## HP-vanadyl pyrophosphate
Boltzmann equation in r2SCAN+U results
remark: without scattering by spins
mean lattice thermal conductivity in r2SCAN+U at 300 K in grains of 20 nm: 2.7 W/(m K)

## Sc₄SiPS₂ in I4/mmm, No. 139
phonons alone in r2SCAN, at 300 K results
mean free path of electrons at 300 K in r2SCAN: 12.4 nm

## ScZrTc₄ in P6₃mc, No. 186
r2SCAN results
volume: 16.9 Å³/atom

## Y₂CrO₆ in P4₂/nnm, No. 134
r2SCAN results
shear modulus: 24.7 GPa
Young's modulus: 69.9 GPa